Computed values

Formula & System & Theory & Remark & Result \\
\hline
bare W(110) surface & reaction [C6H5O]* + HfCl4 → Cl* + [C6H5O]HfCl3* at a full inhibitor layer of phenol (bound by phenol → C6H5O* + ½ H2; 2.7 per nm²), simulation cell cross-section 1.48 nm² & rev-vdW-DF2//r2SCAN+rVV10 & not checked against measurements; the top may be a constrained point on the way into the layer & transition-state energy (relative to the separated reactants) -0.48 eV \\
bare Ta(110) surface & reaction MoCl5 → MoCl4* + Cl* at a full inhibitor layer of aniline (bound by aniline → C6H6N* + ½ H2; 2.4 per nm²), less one molecule per cell,, lateral cell area 1.23 nm², under 10 Pa of gas & transition-state theory on rev-vdW-DF2//r2SCAN+rVV10 & not checked against measurements; its electronic state is in doubt; with estimated vibrations & log10 of the rate constant of the reaction from the adsorbed state in s⁻¹ (400 °C) 10.3 \\
pristine TiN(100) & reaction Ru(tmm)(CO)3 → Ru(tmm)(CO)2* + CO* (Ru(tmm)(CO)3 = tricarbonyl(trimethylenemethane)ruthenium) at a full inhibitor layer of CF3C2H4SH (bound by CF3C2H4SH → C3H4SF3* + ½ H2; 5.6 per nm²), lateral cell area 1.78 nm², under 10 Pa of gas & transition-state theory on r2SCAN+rVV10 & not checked against measurements; from a constrained structure, not a true saddle; the final products' energy is unknown; with estimated vibrations & log10 of the net rate per site in s⁻¹, ignoring competing reactions (150 °C) -98.7; log10 of the net rate per site in s⁻¹, ignoring competing reactions (250 °C) -80.3; log10 of the net rate per site in s⁻¹, ignoring competing reactions (350 °C) -67.8 \\
bare Cu(111) surface & reaction C2H5S* → C2H4 + SH* at a full inhibitor layer of diethyl disulfide (bound by Et2S2 → 2 C2H5S*; 2.7 per nm²), simulation cell cross-section 1.48 nm² & rev-vdW-DF2//r2SCAN+rVV10 & r2SCAN+rVV10 missed its lab check on layers' densities and losses & reaction energy (to the separated products) 1.18 eV \\
bare Mo(110) surface & MoO2Cl2 adsorbed on a full inhibitor layer of (dimethylamino)dimethyl(3,3,3-trifluoropropyl)silane (bound by SiMe2(C2H4CF3)(NMe2) → SiC7H15NF3* + ½ H2; 2.0 per nm²), less one molecule per cell,, simulation cell cross-section 1.54 nm² & r2SCAN+rVV10 & - & shortest distance from the molecule's Mo to the surface's Mo 2.48 Å; height of the precursor's Mo above the undisturbed layer's top heavy atom -4.3 Å; net Bader charge of the adsorbed molecule -2.58 e \\
bare Ru(0001) surface & TiBr4 adsorbed on a full inhibitor layer of (dimethylamino)trimethylsilane (bound by SiMe3(NMe2) → SiC5H14N* + ½ H2; 1.9 per nm²), simulation cell cross-section 1.57 nm² & transition-state theory on optB88-vdW//r2SCAN+rVV10 & not checked against measurements; it binds more strongly between the inhibitors; the adsorbed precursor is ionized, so this holds only at about one per cell; with estimated vibrations & Arrhenius activation energy of molecular desorption (400 °C) 0.74 eV; log10 of the rate constant of molecular desorption in s⁻¹ (250 °C) 9.7; log10 of the rate constant of molecular desorption in s⁻¹ (400 °C) 11.3; log10 of the rate constant of molecular desorption in s⁻¹ (550 °C) 12.3 \\
disordered RuO2 on Ru(0001) with an OH density of 3.8 nm⁻² (ruthenium native-oxide model) & bis(cyclopentadienyl)dimethylhafnium adsorbed, simulation cell cross-section 1.57 nm² & RPBE//r2SCAN+rVV10 & not checked against measurements; a lower, reacted state exists; its electronic state is in doubt; one patch of a glass that a learned potential made & molecular adsorption energy (negative if bound) 0.42 eV \\
uncovered cubic TaN(100) in a distorted form & reaction C2H3O2* + H2 → AcOH + H* at a full inhibitor layer of acetic acid (bound by AcOH → C2H3O2* + ½ H2; 5.2 per nm²), lateral cell area 1.54 nm², under 10 Pa of gas & transition-state theory on optB88-vdW//r2SCAN+rVV10 & r2SCAN+rVV10 missed its lab check on layers' densities and losses; a structure isn't fully relaxed; the ideal slab's distortion is peculiar to this cell; the top comes before the co-reactant splits & Arrhenius activation energy of the reaction from the adsorbed state (250 °C) 1.22 eV; log10 of the rate constant of the reaction from the adsorbed state in s⁻¹ (250 °C) 0.7; log10 of the reverse rate constant in s⁻¹ (250 °C) 12.5; log10 of the reaction probability per collision (250 °C) -24.8 \\